Simulation summary

## CCCC* → CCC* + C* on Al/Co-terminated CoAl(110)
harmonic transition-state theory on r2SCAN+rVV10//rev-vdW-DF2 results
remark: the same calculation in rev-vdW-DF2 missed its lab check on barriers; the energy of spin polarization is rev-vdW-DF2's; the program warned about an electronic state; the slab's lower magnetic state isn't used
log10 of the backward rate constant in s⁻¹ (300 °C, per site at unit coverages): 0.0

## Si32C16O48H32 supercell representing OSG (SiCOH) with one CH2 bridge per three oxygen bridges, reaction Si-O + HBr → Si-Br + H-O of one molecule with one Si-O bond, minimum from a search over such bonds
r2SCAN+rVV10 results
remark: barely checked against measurements; the glass is a bond-switching model; probably about 0.2 eV too low, to judge by coupled cluster on molecules; the attacked bond doesn't fully break
transition-state energy (relative to the free gas and the empty glass): 0.80 eV